Calculated properties

Hf3ZrSn4S16 in P2/m / r²SCAN / theoretical density 4.737 g/cm^3 / avg. NN distance rNN 2.551 angstrom / lattice parameter along the a axis 7.324 angstrom / b 7.346 angstrom / lattice constant c 10.52 angstrom / β (conventional cell) 90.22 °
YSiGeTaO8 in I-4 / GGA-PBEsol / theoretical density 6.738 g/cm^3 / avg. NN distance rNN 1.790 angstrom / lattice parameter along the a axis 4.806 angstrom / lattice constant c 10.64 angstrom / average distance d_avg from Si to the 4 nearest atoms 1.665 angstrom
TaVSb2O10 in Cm / GGA-PBEsol / theoretical density 5.692 g/cm^3 / avg. NN distance rNN 1.868 angstrom / lattice parameter along the a axis 7.673 angstrom / b 7.529 angstrom / lattice constant c 6.690 angstrom / β (conventional cell) 106.4 °
Sr2Fe4P3Br3 in Amm2 / GGA-PBEsol / theoretical density 4.840 g/cm^3 / avg. NN distance rNN 2.435 angstrom / lattice parameter along the a axis 5.084 angstrom / b 7.647 angstrom / lattice constant c 12.91 angstrom / average distance d_avg from Sr to the 12 nearest atoms 3.333 angstrom